First-principles data

| Formula | Case | Functional | Remark | Result |
|---|---|---|---|---|
| SiH<sub>3</sub>N(CH<sub>3</sub>)<sub>2</sub>* → N(CH<sub>3</sub>)<sub>2</sub>* + SiH<sub>3</sub>* on PF<sub>3</sub>-precovered (2.6 nm⁻²) Ni/Si-terminated NiSi(111) | periodic surface cell of 1.16 square nanometres | RPBE//rev-vdW-DF2 | the saddle has no imaginary mode on a rigid slab; the layer rearranges into a higher form than its reference, and a lower one may exist | transition-state energy referenced to the vapor-phase reactant 0.49 eV |
| zinc and hafnium co-doped GaN, hexagonal BN-like polymorph with planarity enforced, 16.7% and 16.7% of cation sites respectively | epitaxial constraint: wurtzite-phase (0001), biaxial strain -2%, single quasirandom configuration, Ga<sub>32</sub>Zn<sub>8</sub>Hf<sub>8</sub>N<sub>48</sub> | HSE06 on r²SCAN+rVV10 geometries | not checked against measurements | top of the valence band relative to that in the wurtzite film after aligning at the anion sites -0.05 eV; lowest unoccupied eigenvalue with the wurtzite film's set to zero (anion alignment) -0.07 eV |
| single Cl adatom on the Al(110) surface | - | transition-state theory on r²SCAN+rVV10 | this method missed its lab check on barriers | surface-diffusion hop rate per path, lowest-barrier direction, 25 °C 7e+09 s⁻¹; surface-diffusion hop rate per path, lowest-barrier direction, 100 °C 2.1e+10 s⁻¹; surface-diffusion hop rate per path, lowest-barrier direction, 250 °C 7.2e+10 s⁻¹ |
| the aqueous cleavage of the Si-N bond of Si(OH)3-NHSiH3 (a cluster model of silicon nitride) by F⁻ | 2 further explicit waters, etchant at 1 mol/L, an alternative to the lowest path found, associative path | PBE0-D3(BJ)/SMD//B3LYP-D4 | this method missed its lab check; ωB97M-V's Si-N barriers are far below those from measured etch rates | Δ‡G at 25 °C (greatest increase from the reactants or any preceding local minimum) 55.5 kJ/mol |
| bare (1-102)-oriented α-Al<sub>2</sub>O<sub>3</sub> substrate | ordered monolayer of the amine C6H7N (R-NH2 → RNH2*, R = phenyl), coverage 4.11 molecules nm⁻², 2 per surface cell | rev-vdW-DF2 | this kind of calculation missed its lab check; such changes were mostly too negative | work function shift ΔΦ on coating (vacuum-level step, excluding band bending) -1.77 eV |
| cleavage of the Si–H bond in SiH<sub>2</sub>(OH)-H by aqueous HF | 3 added explicit waters, c(etchant) = 1 mol/L, along the associative path | ωB97M-V/C-PCM//B3LYP-D4 | this method missed its lab check; in ωB97M-V/SMD it lies below a neighboring minimum, so is no barrier from that side | ΔG(separated reactants → TS1) for Si-F formation with 2 H transfers at 25 °C 60.1 kJ/mol |
| a-InGaO (In:Ga = 2:1) | O atom (neighbours Ga at 1.91 Å (which has 6 O), Ga at 1.93 Å (5 O), In at 2.16 Å (5 O)), undefected host, quenched structure no. 2, broadening width 1 eV, energies corrected to reproduce the experimental peak in ZnO | r²SCAN with half a core hole | such values missed their lab check; a learned potential made the glass | O K-edge absorption threshold (taken at a cross-section of 0.25 Mb) 531.92 eV; O K-edge XAS intensity-weighted average energy (IWAE, 528–548 eV) 539.31 eV; energy position of peak 1 of 2 in the O K-edge X-ray absorption near-edge structure 534.0 eV; O K-edge absorption peak energy (2nd of 2 peaks) 539.8 eV |
| LaLuO<sub>3</sub> in its perovskite form | biaxially strained (110) film, ε = +2%, Pnma structure, a<sub>pc</sub> ≤ b<sub>pc</sub>, single domain, clamped (constant strain), T = 0 K | r²SCAN+rVV10 with PBEsol's Born charges and ε∞ | not checked against measurements | avg. static dielectric constant κ 29.7; out-of-plane static κ 28.9; static dielectric tensor component ε<sub>aa</sub> 27.4; total (electronic + ionic) dielectric constant along b 27.4; static dielectric constant along c 34.4 |